Computed values

1. Pb8Se5Te3 in R-3m, neutral Te-on-Pb antisite (site 3 of 4), 48-atom cell: GGA-PBEsol (remark: doubtful: it relaxed to a cell whose proportions differ from the given one's by over 8%) calculated E_gap (HOMO-LUMO) 0.000 eV
2. Ba2CaScTi2O9 in P-3m1: rMS-RPBEl (remark: doubtful: the cell and its end members may not have kept one structure) enthalpy of mixing ΔH_mix from the P-3m1 end members Ba3ScTi2O9 and Ca3ScTi2O9 4.399 meV/atom
3. W3MoC4 in P-6m2, (11-20) surface, 5.8 Å film: rev-vdW-DF2 (remark: doubtful: it includes the strain energy of another functional's geometry) surface energy σ 4.13 J/m2
4. monoclinic Cd4S3SnTe2 in Cm, #8, neutral vacancy on the Cd sublattice (site 4 of 4), 30-atom cell, chemical potentials of the pure elements: GGA-PBEsol formation energy E_f 0.65 eV